DFT results

DD-PBE0 on HSE06 geometries predicts that a N interstitial defect in HfZrO4 (HZO) [No. 7] (polar orthorhombic phase, Hf and Zr in alternate (001) planes, charge -2, spin 1/2, about C1 symmetry, nucleus: Zr with 7 O at 2.08 to 2.49 Å and 1 N at 2.27 Å, 2.27 Å from the atom with the most spin) (remark: this charge is never the stable one; the isotropic part lacks core polarization) has a ⁹¹Zr dipolar hyperfine term T (A∥ = a_iso + 2T) of -1.83 MHz.
HSE06 gives a N interstitial defect in monoclinic zirconia [No. 14] (charge -2, spin 1/2, about C1 symmetry, nucleus: Zr with 7 O at 2.10 to 2.44 Å and 1 N at 2.17 Å, 2.17 Å from the atom with the most spin) (remark: this charge is never the stable one; the isotropic part lacks core polarization) a ⁹¹Zr dipolar hyperfine term T (A∥ = a_iso + 2T) of -1.59 MHz.